DFT results

HSEsol gives Ru4CoAu4 (I4/mmm) (remark: doubtful) an energy of mixing from Ru4Au5 and Ru4Co5 in the I4/mmm structure of -62.18 meV/atom.